First-principles data

Compound & Symmetry & Case & Functional & Remark & Result \\
\hline
gas-phase reaction Al(Me-amd)(C2H5)2 → Al(Me-amd)(C2H5)(CH2) + CH3 & - & Me-amd: N,N'-dimethylacetamidinate & a collision-limit estimate on ωB97M(2)//PBE0-D3(BJ) with Lindemann falloff & not checked against measurements & decadic logarithm of the maximum rate coefficient in s⁻¹ at 300 °C in 100 Pa of N$_{2}$ -12.8 \\
Σ33 (118)[1-10] symmetric tilt grain boundary in bcc Nb & - & - & r2SCAN & - & closest Nb-Nb approach 2.56 Å \\
baddeleyite-type HfO$_{2}$ & - & Sn on the Hf site, charge -1, spin 1/2, about C1 symmetry, nucleus: O with 2 Hf at 2.02 to 2.10 Å and 1 Sn at 2.09 Å, 2.09 Å from the atom with the most spin & HSE06 & this charge is never the stable one & net p-electron spin within the atom's projector augmented-wave sphere 0.049 electrons \\
TiN & Fm-3m & free-standing 0.64 nm thick (100) film, 3 atomic layers, with 5.6 N atoms/nm² adsorbed in an ordered layer on the top face, 300 K, current along [011] & RPBE on rescaled r2SCAN geometries & not checked against measurements & Sharvin conductance per unit width 7.24 G₀/nm; specific ballistic conductance G$_{b}$/A 0.875 ×10¹⁵ S/m²; Sharvin conductance per unit area relative to the bulk value 0.712; ratio of electrical conductivity to that of the bulk for a common constant relaxation time 0.586; ballistic conductance normalized to the clean-film value in the same crystallographic direction 0.752 \\